Calculated properties

GGA-PBEsol gives Ca3 La1 O9 Y3 in R3, No. 146 (remark: doubtful) a hole effective mass (harmonic mean over directions) of 2.173 m0.

GGA-PBEsol predicts that As1 Ba4 Br2 Sb1 in P2/m, No. 10 (remark: doubtful) has a hole effective mass (harmonic mean over directions) of 0.615 m0.

r²SCAN+D4 predicts that Ba4SrTe5 in R-3m has a hole effective mass (harmonic mean over directions) of 0.420 m0.

r²SCAN+D3(BJ)-ATM gives La2GaSbTe6 in Cm (remark: doubtful: the gap is so narrow that the bands may be inverted) a hole effective mass (harmonic mean over directions) of 0.619 m0.

r²SCAN+D3(BJ)-ATM+SOC predicts that ordered In0.4Ga0.6P0.6As0.4 in R3m, No. 160 has a hole effective mass (harmonic mean over directions) of 0.172 m0.

mTASK predicts that Na6 S2 Se1 in I4/mmm, No. 139 (remark: doubtful) has a hole effective mass (harmonic mean over directions) of 2.326 m0.

vdW-DF2 predicts that B2 N1 P1 in P-4m2, No. 115 has a hole effective mass (harmonic mean over directions) of 0.376 m0, a VRH shear modulus G of 189.3 GPa, an E_VRH of 435.0 GPa, a C11 of 474.0 GPa and a C12 of 46.61 GPa.

GGA-PBEsol predicts that BGa2As2Sb in P3m1 has a hole effective mass (harmonic mean over directions) of 0.126 m0, a VRH shear modulus G of 52.24 GPa, an E_VRH of 128.1 GPa, a C11 of 154.3 GPa and a C12 of 41.82 GPa.

r2SCAN meta-GGA predicts that La1 N6 Y5 in C2/m, No. 12 has a hole effective mass (harmonic mean over directions) of 0.423 m0.

optB88-vdW gives Ca1 Cd2 Se5 Zn2 in R3m, No. 160 a hole effective mass (harmonic mean over directions) of 0.281 m0.

GGA-PBEsol predicts that Au1 Mg1 Rb1 Se2 in P2/c, No. 13 (remark: doubtful: it relaxed to a cell whose proportions differ from the given one's by over 8%) has a hole effective mass (harmonic mean over directions) of 0.544 m0, a VRH shear modulus G of 7.38 GPa, an E_VRH of 19.92 GPa, a ν_H of 0.350 and a longitudinal sound velocity v_l (polycrystalline) of 2.383 km s⁻¹.

GGA-PBEsol gives Cd1 K2 O2 in I4/mmm, No. 139 (remark: doubtful) a hole effective mass (harmonic mean over directions) of 2.259 m0.

GGA-PBEsol gives scandium vanadate in Cmcm, No. 63 (remark: doubtful) a hole effective mass (harmonic mean over directions) of 1.942 m0.

mTASK gives Al1 Rb1 Se2 in I4/mcm, No. 140 (remark: doubtful) a hole effective mass (harmonic mean over directions) of 0.881 m0.

r²SCAN+rVV10 predicts that InAl2GaO6 in Cm has a hole effective mass (harmonic mean over directions) of 2.653 m0 and an InAl3O6–InGa3O6 mixing energy (Cm endmembers as reference) of 7.801 meV/atom.

GGA-PBEsol predicts that Ba2SeH2 in I4/mmm has a hole effective mass (harmonic mean over directions) of 1.508 m0, a VRH shear modulus G of 18.52 GPa, an E_VRH of 47.79 GPa, a C11 of 79.82 GPa and a C12 of 15.28 GPa.